Computed values

Y3RuAl3 (C2/m, No. 12) / DFT (r2SCAN) / maximum ρλ over the transport axes: 57.6 ×10⁻¹⁶ Ω m²